Computed values

Crystal; Case; Functional; Remark; Result
gaseous Rh(O2CH)2⁻; singlet, anion of: bis(formato)rhodium; B2GP-PLYP-D3(BJ)//ωB97X-D3(BJ); -; ΔE(singlet → triplet) excluding zero-point energy 0.14 eV
gaseous Mo(O)EtCl; name: chloro(ethyl)oxomolybdenum; B2GP-PLYP-D3(BJ)//ωB97X-D3(BJ); a ground state's spin is unsure; ΔE(singlet → triplet) excluding zero-point energy 0.07 eV
gaseous Mo(PhEt)(CO)2; name: dicarbonyl(ethylbenzene)molybdenum; ωB97M-V//ωB97X-D3(BJ); -; ΔE(singlet → triplet) excluding zero-point energy 0.38 eV
gaseous RuOCl⁺; singlet, cation of: chlorooxoruthenium; ωB97M-V//ωB97X-D3(BJ); -; "ΔE(singlet → triplet) excluding zero-point energy 0.55 eV; electronic energy difference E(quintet) − E(singlet) 0.69 eV"
gaseous WF3(NH2); name: amidotrifluorotungsten; ωB97M-V//ωB97X-D3(BJ); -; ΔE(singlet → triplet) excluding zero-point energy 0.29 eV
gaseous TiHCl2⁺; singlet, cation of: dichlorohydridotitanium; PBE0-D3(BJ)//ωB97X-D3(BJ); a ground state's spin is unsure; ΔE(singlet → triplet) excluding zero-point energy 0.22 eV
gaseous HfMe3⁻; singlet, anion of: trimethylhafnium; PBE0-D3(BJ)//ωB97X-D3(BJ); -; ΔE(singlet → triplet) excluding zero-point energy 0.52 eV
gaseous RuOF3⁻; singlet, anion of: trifluorooxoruthenium; B2GP-PLYP-D3(BJ)//ωB97X-D3(BJ); a ground state's spin is unsure; "ΔE(singlet → triplet) excluding zero-point energy 0.60 eV; electronic energy difference E(quintet) − E(singlet) 0.36 eV"
gaseous PtBr3⁺; singlet, cation of: platinum tribromide; PBE0-D3(BJ)//ωB97X-D3(BJ); -; ΔE(singlet → triplet) excluding zero-point energy 0.17 eV
gaseous MoCp2Br⁺; singlet, cation of: bromobis(cyclopentadienyl)molybdenum; ωB97M-V//ωB97X-D3(BJ); a ground state's spin is unsure; ΔE(singlet → triplet) excluding zero-point energy 0.04 eV
gaseous PtCl3⁺; singlet, cation of: platinum trichloride; B2GP-PLYP-D3(BJ)//ωB97X-D3(BJ); -; ΔE(singlet → triplet) excluding zero-point energy 0.24 eV
gaseous Ta(NMe2)3; name: tris(dimethylamido)tantalum; B2GP-PLYP-D3(BJ)//ωB97X-D3(BJ); -; ΔE(singlet → triplet) excluding zero-point energy 0.41 eV
gaseous ScH; name: scandium monohydride; ωB97M-V//ωB97X-D3(BJ); "a ground state's spin is unsure; spin-contaminated"; ΔE(singlet → triplet) excluding zero-point energy 0.16 eV
gaseous ZrS; name: zirconium monosulfide; ωB97M-V//ωB97X-D3(BJ); "a ground state's spin is unsure; spin-contaminated"; ΔE(singlet → triplet) excluding zero-point energy 0.11 eV
gaseous ZrOCl⁻; singlet, anion of: chlorooxozirconium; B2GP-PLYP-D3(BJ)//ωB97X-D3(BJ); -; ΔE(singlet → triplet) excluding zero-point energy 0.24 eV